Computed values

AlGa3PAs2Sb (P1); GFN1-xTB (tight binding); bulk modulus 62 GPa
Mg2Al5In (C222); DFT (PBEsol); bulk modulus 64 GPa